Computed values

Within revTPSS, an aluminum-for-tantalum substitution in C3 Si2 Ta1 [No. 156] (on 1 of 4 sublattice sites) (remark: doubtful: the average over energy may be far from the value at the Fermi level itself, and can even change the other way) is found to have a D(E) averaged from about 0.4 eV below to about 0.4 eV above EF of 0.186 states/eV per atom.

A neutral Zn vacancy (site 1 of 3) in MgZnO2 [P3m1] (48-atom cell, from the pure elements) was studied in PBEsol, where its formation enthalpy equals 5.31 eV.

As substituting for S (next to 2 Nb and 1 W) in VW2NbS8 [Pmm2] (12.5% As) was studied in revTPSS (remark: doubtful), where its maximum local spin moment equals 0.011 Bohr magnetons.

Within rVV10, an isolated sheet of Sb2 Sn1 Te4 [No. 166] (number of layers: 1) is found to have an energy of cleavage of 0.44 J/m2.

Within r2SCAN, a chlorine-for-oxygen substitution (next to 1 Ge) in Ge1 O8 Si1 Sn2 [No. 82] (12.5% Cl substitution) is found to have a calculated width of the largest electronic gap close to EF of 1.490 eV and a calculated energy gap between occupied and unoccupied states of 0.000 eV.

A neutral Cl vacancy in β-MgCl2 [P-3m1] (under +1% of biaxial strain in the (0001) plane, 72-atom cell, Mg-rich) was studied in LDA (remark: doubtful: it includes the strain energy of another functional's geometry), where its formation enthalpy equals 2.03 eV.

Within PBE, Al3 As3 Ga2 P2 [No. 44] is found to have a V/N of 22.5 Å3/atom.

Within r²SCAN+D3(BJ), a neutral H interstitial in GaAl2PAs2 [Pm] (24-atom cell, from the pure elements) (remark: doubtful: it includes the strain energy of another functional's geometry) is found to have a formation enthalpy of 1.77 eV.

An isolated sheet of S1 Se1 Si1 [No. 156] (N = 3 layers) was studied in PBE+D3(BJ) (remark: doubtful), where its ionization potential (IP) equals 5.91 eV.

the Al1 In1 N2(112̄0) surface [No. 156] (8.3 Å thick film) was studied in PBE+D3, where its calculated bandgap equals 0.94 eV. Experimentally, Al0.5In0.5N (alloy, wurtzite, P63mc) has an optical gap of 2.56 eV (film, sputtered on sapphire, degenerate n-type 10^20-10^21 cm-3, Burstein-Moss shifted).

A sulfur-for-carbon substitution in tetragonal lanthanum dicarbide [No. 139] (on 1 of 16 sublattice sites) was studied in AM05, where its D(E) averaged from about 0.4 eV below to about 0.4 eV above EF equals 0.322 states/eV per atom.

the diamond cubic silicon(001) surface (17.8 Å film with H-terminated surfaces) was studied in PBE, where its electron affinity χ equals 3.95 eV.